First-principles data

## ScBi4SbTe9 (space group Cm), 2D sheet, thickness 1 layer
rVV10 results
remark: doubtful
electron affinity (EA): 4.57 eV

## La2ScInO6 (space group P21/c), (010) surface, 5.7 Å film
HSE06 results
theoretical bandgap: 4.22 eV

## Ta2Co (space group I4/mcm), Na substituting for Ta, 1 in 16
WC results
remark: doubtful: it includes the strain energy of another functional's geometry
ΔE_sub: 3.89 eV

## TaW5Mo2 (space group Pbam), neutral tantalum vacancy defect, 32-atom supercell, elemental reference states
PET-MAD-S 1.6 (machine-learned potential) results
formation energy: 3.97 eV

## CrCo3Te4Br4 (space group P1)
optB88-vdW results
total magnetic moment per atom: 0.25 μB/atom

## In2AlP3 (space group P21), neutral In vacancy (site 1 of 2), 24-atom cell, from the pure elements
PBEsol results
formation energy: 4.13 eV

## MgCd3ZnTe5 (space group R3m), (11-20) surface, 6.8 Å film
HSE06 results
electron affinity (EA): 3.39 eV

## Ir2Ga (space group P2/m), cobalt atom occupying an iridium lattice site (next to 6 Ga and 7 Ir), substituted fraction x = 1/16
r²SCAN results
lattice parameter a: 4.614 Å
unit-cell parameter b: 2.792 Å
length of lattice vector c: 6.554 Å
mean distance between the dopant and its 13 nearest neighbours: 2.729 Å
volume change per atom: -0.980 %

## GaGe2Sb (space group I-42d), (110) surface, 10.4 Å film
r2SCAN+SOC results
remark: doubtful: it includes the strain energy of another functional's geometry
γ_surf: 0.80 J m⁻²

## AuCu3 (space group P63/mmc), neutral copper vacancy defect, 24-atom simulation cell
HSE06 results
DOS within ~0.4 eV of E_F: 0.232 states/eV per atom

## MgTa2O6 (space group P42/mnm), S substituting for O (site 2 of 2), 1 in 24
HSE06 results
lattice parameter a: 4.785 Å
length of lattice vector c: 9.255 Å
mean distance between the dopant and its 3 nearest neighbours: 2.323 Å
volume change per atom: 3.365 %

## In2Al3PAs4 (space group I-4m2), antimony atom occupying an arsenic lattice site (site 1 of 2), substituted fraction x = 1/12
r2SCAN+SOC results
remark: doubtful: it includes the strain energy of another functional's geometry
ΔE_sub: 0.76 eV

## HfZrCr4 (space group F-43m)
BLYP results
DOS within ~0.4 eV of E_F: 0.901 states/eV per atom

## Rb5CoTeO2 (space group P4/mmm), Cs substituting for Rb (10-fold site), 1 in 20
r²SCAN results
theoretical largest eigenvalue gap in the neighborhood of the Fermi level: 0.876 eV
theoretical E_gap (HOMO-LUMO): 0.583 eV

## KCrS2 (space group R3m), Mg substituting for Cr, 1 in 7
PBEsol results
net magnetic moment of the simulation cell (spin only): 17 Bohr magnetons
maximum local spin moment: 2.718 Bohr magnetons

## Cu2TiSe3 (space group Cm)
LDA results
theoretical bandgap: 0.35 eV